DFT results

Crystal	Space group	System	Functional	Remark	Result
L12 Pt3Ti	-	Cr_Ti center, 1 in 8	HSE12s	-	spin polarization around the Fermi energy 23.51 %; total spin moment m_s of the cell 4.133 μ_B; maximum spin magnetic moment on a single atom 3.974 μ_B
monoclinic PdPt8CaSr2	C2/m	V_Pt⁰ center (7-fold site), 36-atom cell, from the pure elements	PBEsol	-	ΔE_f 1.86 eV
orthorhombic SnPb2SSe2	Imm2	-	PBEsol	-	formation energy -0.51 eV atom⁻¹
(110) orthorhombic Cd2OS surface	Cmc21	7.0 Å film	r2SCAN	doubtful: the cells may differ in a second way, such as a distortion that only some of them made, so their differences needn't come from the stated change	γ_surf 0.45 J/m²